Simulation summary

We ran optB86b-vdW on a 5-layer stack of BN in Ab Bc Ca Bc Ab stacking (site order: bottom to top, uppercase = anion) (remark: not checked against measurements) and found that its lattice constant (fixed at the lone layer's) is 2.510 Å, its interlayer binding energy (per interface) is 25.52 meV/Å², its electrostatic potential step (vacuum above minus below) is 0.0 mV and its out-of-plane 2D polarization (positive upward) is 0.000 pC/m.

We ran rev-vdW-DF2 on a 3-layer WS2 slab with the stacking sequence AbA BcB CbC (site order: bottom to top, uppercase = anion) (remark: not checked against measurements) and found that its lattice constant (fixed at the lone layer's) is 3.170 Å, its interlayer binding energy (per interface) is 22.61 meV/Å², its electrostatic potential step (vacuum above minus below) is -61.1 mV and its out-of-plane 2D polarization (positive upward) is -0.541 pC/m.

We ran optB86b-vdW on multilayer WSe2 with 8 layers in the AbA-BcB-CaC-AbA-BcB-CaC-AbA-BcB configuration (site order: bottom to top, uppercase = anion) (remark: not checked against measurements) and found that its lattice constant (fixed at the lone layer's) is 3.297 Å, its interlayer binding energy (per interface) is 24.88 meV/Å², its electrostatic potential step (vacuum above minus below) is -355.2 mV and its out-of-plane 2D polarization (positive upward) is -3.145 pC/m.

We ran DFT-LDA on 4L MoS2 with the stacking sequence AbA-CaC-AcA-CaC (site order: bottom to top, uppercase = anion) (remark: not checked against measurements) and found that its lattice constant (fixed at the lone layer's) is 3.120 Å, its electrostatic potential step (vacuum above minus below) is 83.5 mV and its out-of-plane 2D polarization (positive upward) is 0.739 pC/m.

When a stack of MoS2, MoS2 and WS2 (bottom to top) in AbA BcB CaC stacking (site letters run upward, cations lowercase and anions uppercase, layers constrained to equal in-plane lattice constants) is calculated with optB86b-vdW (remark: not checked against measurements), the lattice constant is 3.164 Å, the interlayer binding energy (per interface) is 25.13 meV/Å², the electrostatic potential step (vacuum above minus below) is -82.2 mV and the out-of-plane 2D polarization (positive upward) is -0.728 pC/m.

When a parallel InSe homobilayer undergoing a sliding-induced stacking transition from AbbA BccB to AbbA CaaC (with +1% biaxial strain applied, stacking notation starts at the bottom, capitals mark anions) is calculated with rev-vdW-DF2 (remark: not checked against measurements), the lattice constant (fixed at the lone layer's with this strain) is 4.075 Å, the change in the electrostatic potential step (vacuum above minus below) is 7.5 mV, the switchable 2D polarization (half the magnitude of the change in the vertical dipole per area) is 0.033 pC/m, the 2D elastic constant C11 of one layer is 48.7 N/m and the 2D elastic constant C12 of one layer is 12.1 N/m.

When a bilayer of α-In2Se3 (fourfold side up) on α-In2Se3 (fourfold side down) sliding from AbBcA BaCcB to AbBcA CbAaC stacking (at +2% biaxial strain, sites lettered from the bottom, anions in capitals) is calculated with optB86b-vdW (remark: not checked against measurements), the lattice constant (fixed at the lone layer's with this strain) is 4.128 Å, the change in the electrostatic potential step (vacuum above minus below) is -63.4 mV, the switchable 2D polarization (half the magnitude of the change in the vertical dipole per area) is 0.281 pC/m, the 2D elastic constant C11 of one layer is 58.5 N/m and the 2D elastic constant C12 of one layer is 22.1 N/m.

When an 8-layer stack of H-MoTe2 in AbA BcB CaC AbA BcB CaC AbA BcB stacking (site order: bottom to top, uppercase = anion) is calculated with r2SCAN+rVV10, the lattice constant (fixed at the lone layer's) is 3.536 Å.

We ran DFT-LDA on a 3-layer stack of MoSi2N4 in AbBcBbA CaAbAaC AcCbCcA stacking (sites lettered from the bottom, anions in capitals) (remark: not checked against measurements) and found that its lattice constant (fixed at the lone layer's) is 2.878 Å, its electrostatic potential step (vacuum above minus below) is -135.5 mV and its out-of-plane 2D polarization (positive upward) is -1.200 pC/m.